compound; space group; case; method; remark; result
Si3N4; -; recoiling Si atom, β-Si3N4 structure, bonded to 4 N, 182-atom cell at 0 K, kicked about 3° off [0001], 31° from pointing at a bonded neighbour, on a line that passes 0.1 Å from the Si atom 2.9 Å ahead, one trajectory after a recoil of 106 eV; PBEsol on r2SCAN geometries; not checked against measurements; stored energy of the relaxed damage 17.21 eV
GaSb (gallium(III) antimonide); #216; Sb primary knock-on atom (PKA), bonded to 4 Ga, 144-atom cell at 0 K, kicked along [0.75 0.4 1], 54° from pointing at a bonded neighbour, on a line that passes 1.4 Å from the Sb atom 4.1 Å ahead, one trajectory after a recoil of 13.1 eV; HSE06 on r2SCAN geometries; not checked against measurements; stored energy of the relaxed damage 1.55 eV
GaN (gallium mononitride); #186; Ga primary knock-on atom (PKA), wurtzite structure, bonded to 4 N, 192-atom cell at 0 K, kicked along [-0.7 1 -0.3 0.12], 50° from pointing at a bonded neighbour, on a line that passes 0.8 Å from the Ga atom 3.1 Å ahead; r2SCAN molecular dynamics; not checked against measurements; E_stored (relaxed defects, E_PKA = 35.7 eV) 11.77 eV
AlN (aluminium nitride); #186; Al primary knock-on atom (PKA), wurtzite structure, bonded to 4 N, 192-atom cell at 0 K, kicked about 3° off [10-10], 59° from pointing at a bonded neighbour, on a line that passes 0.5 Å from the N atom 3.6 Å ahead, one trajectory after a recoil of 97.2 eV; PBEsol on r2SCAN geometries; not checked against measurements; stored energy of the relaxed damage 10.87 eV